DFT results

BiCa2Cl in R-3m, rhombohedral (gap: own, wavelength: 2000, thickness: 500) was studied in r²SCAN+rVV10 with independent particles and r²SCAN+rVV10's gap, at 2000 nm, where its real part of the refractive index at 2000 nm (provided the direct gap exceeds the photon energy) equals 2.77 and its birefringence Δn at 2000 nm for a photon energy below the direct gap equals 0.084.